According to PBEsol ΔSCF on r2SCAN+rVV10 geometries, a surface Al atom (bonded to 4 O and F, and to N of the adsorbate; 1.7 Å below the adsorbate-free surface's top heavy atom) beside intact adsorbed aniline on amorphous Al2O3 surface at a coverage of 7.2 F atoms per nm² (coverage 0.90 per nm²) (remark: its lab check passed, but had no case like this; one small patch, and a learned potential made the glass; the surface is metastable, as it has a lower form; a bond of the surface opens) has a ΔBE(Al 2p3/2) vs. the substrate peak of 0.29 eV.